First-principles data

LiSO3Cl (space group C2/m) by r²SCAN+rVV10 → conduction-band mass along the layers 2.9 m_0, n-type DOS effective mass 1.7 m_0, effective density of states at the conduction band edge at 300 K 5.7e+19 per cm³, spacing of the two lowest CBs 0.44 eV, m_h* 4.6 m_0, in-plane hole effective mass 4.6 m_0
AuPSe (space group Pca2_1, orthorhombic) by r²SCAN+rVV10 → conduction-band mass along the layers 0.28 m_0, n-type DOS effective mass 0.57 m_0, effective density of states at the conduction band edge at 300 K 1.1e+19 per cm³, spacing of the two lowest CBs 0.24 eV, m_h* 0.52 m_0, in-plane hole effective mass 0.70 m_0
C10H12I4N2Pb (space group P2_1/c, monoclinic) by r²SCAN+rVV10 → conduction-band mass along the layers 0.33 m_0, n-type DOS effective mass 1.2 m_0, effective density of states at the conduction band edge at 300 K 3.3e+19 per cm³, spacing of the two lowest CBs 0.07 eV, m_h* 0.64 m_0, in-plane hole effective mass 0.50 m_0
InGeF5 (space group C2/m) by r²SCAN+rVV10 → conduction-band mass along the layers 0.82 m_0, n-type DOS effective mass 0.86 m_0, effective density of states at the conduction band edge at 300 K 2e+19 per cm³, spacing of the two lowest CBs 1.79 eV, m_h* 1.8 m_0, in-plane hole effective mass 1.3 m_0
C12H10Cd2N16 (space group P-1) by r²SCAN+rVV10 → conduction-band mass along the layers 48 m_0, n-type DOS effective mass 17 m_0, effective density of states at the conduction band edge at 300 K 1.8e+21 per cm³, spacing of the two lowest CBs 0.96 eV, m_h* 6.2 m_0, in-plane hole effective mass 6.2 m_0
Bi4SnS7 (space group P2_1/m, monoclinic) by r²SCAN+rVV10 → conduction-band mass along the layers 0.28 m_0, n-type DOS effective mass 0.81 m_0, effective density of states at the conduction band edge at 300 K 1.8e+19 per cm³, spacing of the two lowest CBs 0.27 eV, m_h* 0.69 m_0, in-plane hole effective mass 0.63 m_0
C22H26CdN4O6 (space group C2, monoclinic) by r²SCAN+rVV10 → conduction-band mass along the layers 1.7 m_0, n-type DOS effective mass 3.5 m_0, effective density of states at the conduction band edge at 300 K 1.6e+20 per cm³, spacing of the two lowest CBs 0.19 eV, m_h* 7.9 m_0, in-plane hole effective mass 5.3 m_0
monoclinic InSe by r²SCAN+rVV10 → conduction-band mass along the layers 0.21 m_0, n-type DOS effective mass 0.52 m_0, effective density of states at the conduction band edge at 300 K 9.5e+18 per cm³, spacing of the two lowest CBs 1.17 eV, m_h* 0.34 m_0, in-plane hole effective mass 0.33 m_0 [measured: InSe (γ, R3m): hole mass 0.17 m_e (along c, photoluminescence)]
Cr2O5 (space group Cmcm, orthorhombic) by r²SCAN+U+rVV10 → conduction-band mass along the layers 8.1 m_0, n-type DOS effective mass 16 m_0, effective density of states at the conduction band edge at 300 K 1.7e+21 per cm³, energy distance to the next-lowest conduction band with the same spin orientation 0.03 eV, m_h* 10 m_0, in-plane hole effective mass 7.2 m_0
C6H4HgN4S2 (space group C2/c, monoclinic) by r²SCAN+rVV10 → conduction-band mass along the layers 4.3 m_0, n-type DOS effective mass 5.7 m_0, effective density of states at the conduction band edge at 300 K 3.4e+20 per cm³, spacing of the two lowest CBs 0.08 eV, m_h* 2.1 m_0, in-plane hole effective mass 1.7 m_0
NaOH·H2O (space group Pbca, orthorhombic) by r²SCAN+rVV10 → conduction-band mass along the layers 0.49 m_0, n-type DOS effective mass 0.50 m_0, effective density of states at the conduction band edge at 300 K 8.8e+18 per cm³, spacing of the two lowest CBs 0.98 eV, m_h* 11 m_0, in-plane hole effective mass 8.2 m_0
BiCdO2F (space group P2_1/m, monoclinic) by r²SCAN+rVV10 → conduction-band mass along the layers 1.1 m_0, n-type DOS effective mass 1.5 m_0, effective density of states at the conduction band edge at 300 K 4.5e+19 per cm³, spacing of the two lowest CBs 1.20 eV, m_h* 1.7 m_0, in-plane hole effective mass 1.4 m_0